Simulation summary

LDA on r²SCAN+rVV10 geometries gives the Ru(0001)/w-Al₀.₆₇Sc₀.₃₃N(0001)/Ru(0001) junction in short circuit (8 cation planes thick, ordered alloy with zigzag chains of the rarer cation, hcp Ru strained to fit the film, abrupt single-domain model, with 1/3 N added for each outermost cation at its top interface, polarized toward the top interface) (remark: not checked against measurements; includes any change in the interface's reconstruction) an uncorrected N incorporation energy at the stoichiometric interface, referenced to N₂ at 0 K of -1.53 eV per N added.